Computed values

We ran DFT (PBE) on a neutral Si vacancy in Cr3Si (Pm-3n) (32-atom cell, Si-rich) and found that its formation energy is 3.9 eV.
We ran r2SCAN+rVV10 on the (110) NV surface (F-43m, no. 216) (4.6-Å-thick slab) and found that its calculated VBM–CBM gap is 0.0 eV. In the lab, bulk NV (NaCl type, Fm-3m) shows a band gap of 0 eV (a metal, no gap).
We ran DFT (PBE) on the (11-20) BiLi2NbO6 surface (R-3, no. 148) (5.3-Å-thick slab) and found that its CBM depth below vacuum is 5.7 eV.
We ran DFT-LDA on the (11-20) C2CrTi surface (R-3m, no. 166) (8.8-Å-thick slab) (remark: doubtful) and found that its electronic density of states near the Fermi level (within about 0.2 eV) is 0.465 states/eV per atom.
We ran PBE+U+D3(BJ) on the (100) CuF4In surface (C2/m, no. 12) (6.9-Å-thick slab) and found that its electron work function is 5.8 eV.
When a neutral H interstitial in Al3AsSb2 (P-4m2) (24-atom cell, from the pure elements) is calculated with DFT (PBE), the formation energy is 1.5 eV.
We ran DFT-LDA on a thin (10-10)-oriented layer of AsGa (ca. 10 Å thick, outermost arsenic exchanged for antimony) and found that its CBM depth below vacuum is 4.2 eV.
We ran r2SCAN meta-GGA on AgCl4Cs2Li (P4mm, no. 99) (remark: doubtful: it includes the strain energy of another functional's geometry) and found that its alloy formation enthalpy from the P4/nmm parent compounds CsAgCl2 and CsLiCl2 is 4.091 meV/atom.
When an arsenic substitutional on tellurium (As_Te) (10-fold site) in K5Te3 (P-1, no. 2) (1 in every 12 substituted) is calculated with r2SCAN meta-GGA (remark: doubtful: the moment doesn't fit the electron count, so bands are partly filled on this k-mesh), the total spin magnetic moment of the cell is 2 μB and the maximum local spin moment is 1.206 μB.
When Nb substituting for Zr in C15 ZrCo2 (Fd-3m) (25% Nb) is calculated with LDA (VWN), the electronic density of states near the Fermi level (within about 0.4 eV) is 1.322 states/eV per atom.
We ran PW91 on NiPtV (Imm2, no. 44) and found that its electronic density of states near the Fermi level (within about 0.2 eV) is 0.847 states/eV per atom and its mean carrier speed at the Fermi energy is 3.458 10⁵ m/s.
We ran EAM (force field) on Mo5W (P2/m, no. 10) and found that its volume is 16 Å3/atom.